First-principles data

GaAl₃Sb₄ (space group P4̄3m, no. 215), Sb-on-Ga antisite defect
functional: DD-RSH-CAM
remark: further charges may be stable
transition level below conduction band (+1/0): 0.37 eV